the gas-phase dissociative electron attachment e⁻ + Ru(CO)2(PH3) → Ru(CO)2⁻ + PH3 by ωB97M-V//ωB97X-D3(BJ) (remark: not checked against measurements) → thermochemical onset at 0 K 0.16 eV
wurtzite GaN with 2.08% of the anions replaced by As, no applied stress or strain, Ga48N47As cell, mono-domain by hybrid DFT (HSE06) (remark: not checked against measurements) → piezoelectric stress constant e33 0.73 C m⁻², piezoelectric stress constant e31 -0.39 C m⁻², piezoelectric stress constant e15 -0.28 C m⁻², clamped-film piezoelectric coefficient e31,f -0.57 C m⁻²